Computed values

| Crystal | Space group | System | Method | Remark | Result | lab value |
|---|---|---|---|---|---|---|
| layered hexagonal GaN alloyed with Gd (4.17% of the cation sublattice), flat layers imposed | - | zero stress, one Ga46Gd2N48 special quasirandom structure (SQS) | PBEsol | not checked against measurements | lattice parameter a 3.340 angstrom; c-axis length 4.724 angstrom | - |
| zirconium monobromide (ZrBr) | R-3m | - | r²SCAN | without dispersion, so weakly bound layers or chains may lie too far apart | lattice parameter a (hexagonal setting) 3.534 angstrom; c (hexagonal axes) 28.980 angstrom | - |
| rock salt AlN | - | no applied stress or strain | PBEsol | - | lattice parameter a 4.045 angstrom | - |
| polar orthorhombic (Pca21) HfO2 with Gd on 3.12% of the cation sites and F on 1.56% of the anion sites | - | stress-free, one quasi-random Hf31GdO63F cell | HSE06 | not checked against measurements | lattice parameter a 5.257 angstrom; lattice constant b 5.047 angstrom; c-axis length 5.078 angstrom | - |
| Li2AuBi | F-43m | - | r²SCAN | the lattice has imaginary phonons at 295 K in one or more functionals | lattice parameter a 6.742 angstrom | a = 6.65 Å (fcc, 16 atoms per cell, sample contained a second phase, X-ray diffraction) |
| layered hexagonal (held flat) AlN with Mg on 16.7% of the cation sites and Si on 16.7% of the cation sites | - | stress-free, one quasi-random Al32Mg8Si8N48 cell | r2SCAN+rVV10 | not checked against measurements | lattice parameter a 3.302 angstrom; c-axis length 4.143 angstrom | - |
| Ruddlesden-Popper form of Sr2HfO4 | - | stress-free P42/ncm crystal, undistorted RP cell directions, a no longer than b | PBEsol | - | lattice parameter a 4.111 angstrom; lattice parameter b 4.111 angstrom; cell length c 12.450 angstrom; V per formula unit 105.20 Å^3 | - |
| wz-AlN containing substitutional C and O at anion-site fractions of 4.17% and 4.17%, respectively | - | fully relaxed Al48C2N44O2 supercell | HSE06 | not checked against measurements | lattice parameter a 3.112 angstrom; c-axis length 4.973 angstrom | - |
| rutile-type TiO2 with 2 substitutional Al on the Ti sublattice and 1 vacancy on the O sublattice per 8-formula-unit cell | - | (001) film, biaxial strain ε = 0%, minimum-energy configuration among those sampled, Cm space group, ideal rutile coordinates with a ≤ b | LDA | not checked against measurements | lattice parameter a 4.504 angstrom; lattice parameter b 4.504 angstrom; cell length c 2.927 angstrom; V per formula unit 29.68 Å^3; largest deviation of α, β or γ from 90° 1.7 deg | - |
| perovskite polymorph of BaSnO3 | - | (001) film at +1% biaxial strain, space group Fmmm, pseudocubic axes a ≤ b | PBEsol | not checked against measurements; its symmetry isn't settled | lattice parameter a 4.164 angstrom; lattice parameter b 4.164 angstrom; cell length c 4.094 angstrom; V per formula unit 70.97 Å^3; mean metal–anion–metal bridging angle between octahedra 174.4 deg | - |
| polar orthorhombic (Pca21) HfO2 with Al on 6.25% of the cation sites and F on 3.12% of the anion sites | - | stress-free, one quasi-random Hf30Al2O62F2 cell | r²SCAN | not checked against measurements | lattice parameter a 5.259 angstrom; lattice constant b 5.010 angstrom; c-axis length 5.049 angstrom | - |
| wurtzite AlN with 16.7% Gd on the cation sublattice | - | (0001) film, -2% biaxial strain, one Al40Gd8N48 SQS | LDA | not checked against measurements | lattice parameter a 3.144 angstrom; c-axis length 5.144 angstrom | - |
| halite-type AlN with scandium replacing 8.33% of the host cations | - | zero stress, one Al44Sc4N48 special quasirandom structure (SQS) | PBEsol | - | lattice parameter a 4.089 angstrom | - |
| wurtzite GaN alloyed with Ca and Ti at 4.17% and 4.17% of the cation sites, respectively | - | zero stress, one Ga44Ca2Ti2N48 special quasirandom structure (SQS) | r2SCAN+rVV10 | not checked against measurements | lattice parameter a 3.206 angstrom; c-axis length 5.195 angstrom | - |
| Pca2₁ ZrO2 with 3.12% Ba on cation sites, compensated by vacancies on 1.56% of O sites | - | (111) film, +3% biaxial strain, one Zr31BaO63 SQS | PBEsol | not checked against measurements | lattice parameter a 5.342 angstrom; lattice constant b 5.118 angstrom; c-axis length 5.143 angstrom | - |
| polar orthorhombic (Pca21) ZrO2 with Mg on 3.12% of the cation sites and compensating vacancies on 1.56% of the O sites | - | (111) film at 0% biaxial strain, one quasi-random Zr31MgO63 cell | r2SCAN+rVV10 | not checked against measurements | lattice parameter a 5.264 angstrom; lattice constant b 5.064 angstrom; c-axis length 5.091 angstrom | - |